[PET-OMat-S (machine-learned potential)] SrZn2Ag (#123): softest optical mode frequency at q = 0 (negative if unstable) = 78.85 1/cm
[DFT (PBE)] VNbN2 (#194): softest optical mode frequency at q = 0 (negative if unstable) = 137.8 1/cm
[r2SCAN meta-GGA] ordered AlP0.75As0.25 (#38), ε_[010] = +1.2%, uniaxial: softest optical mode frequency at q = 0 (negative if unstable) = 94.65 1/cm, mean electronic dielectric constant ε∞ = 7.549, static refractive index n(0) averaged over directions = 2.748
[DFT (PBE)] BaCaCu2Se4 (#123): softest optical mode frequency at q = 0 (negative if unstable) = 30.40 1/cm
[MACE-MPA-0+D3(BJ) (machine-learned potential)] YTaO4 (#12): softest optical mode frequency at q = 0 (negative if unstable) = 40.49 1/cm
[r2SCAN meta-GGA] L12 PtNi3 (#221): softest optical mode frequency at q = 0 (negative if unstable) = 152.9 1/cm
[r²SCAN+rVV10] GeSSe (#156): softest optical mode frequency at q = 0 (negative if unstable) = 150.0 1/cm
[DFT (PBE)] MgZn3S2Se2 (P3m1), -2.25% uniaxial strain along [0001]: softest optical mode frequency at q = 0 (negative if unstable) = 43.54 1/cm
[PBE+D3] trigonal Te (#152): softest optical mode frequency at q = 0 (negative if unstable) = 80.21 1/cm
[DFT (PBEsol)] ScBCO, sheet: softest optical mode frequency at q = 0 (negative if unstable) = -133.1 1/cm
[PET-OMAD-S (machine-learned potential)] In7Sb5As2 (R3m): softest optical mode frequency at q = 0 (negative if unstable) = 20.52 1/cm
[SevenNet-0 (machine-learned potential)] MgHf2O5 (#63): softest optical mode frequency at q = 0 (negative if unstable) = 62.32 1/cm
[PET-MAD-S 1.6 (machine-learned potential)] AuGaTe2 (#12) (remark: doubtful: it relaxed to a cell whose proportions differ from the given one's by over 8%): softest optical mode frequency at q = 0 (negative if unstable) = 42.90 1/cm
[DFT (PBE)] 2H-InAs: softest optical mode frequency at q = 0 (negative if unstable) = 37.89 1/cm
[DFT (PBE)] MgTiO3 (P4mm): softest optical mode frequency at q = 0 (negative if unstable) = 100.2 1/cm, mean electronic dielectric constant ε∞ = 3.996, static refractive index n(0) averaged over directions = 1.999, birefringence (ne − no) = -0.070; vs observed: MgTiO3 (geikielite (hexagonal), R-3): refractive index = 2.19 (mean index)
[DFT-LDA] TaTe2, sheet: softest optical mode frequency at q = 0 (negative if unstable) = 95.15 1/cm